1. SnGeSi6O16 (C2), neutral O vacancy (site 2 of 8), 24-atom cell, from the pure elements: DFT (PBEsol) defect formation energy 5.01 eV
2. orthorhombic Hg₂GeO₄ (Fddd), neutral interstitial oxygen, 28-atom cell, from the pure elements: MACE-MPA-0+D3(BJ) (machine-learned potential) defect formation energy 1.43 eV
3. cubic Li₂O (Fm-3m), neutral lithium vacancy, 48-atom cell, Li-rich: DFT (PBEsol) defect formation energy 3.64 eV
4. cubic TaNiSi (F-43m), neutral silicon-on-nickel antisite defect, 24-atom cell, from the pure elements: DFT (PBE) (remark: doubtful: it includes the strain energy of another functional's geometry) defect formation energy 2.56 eV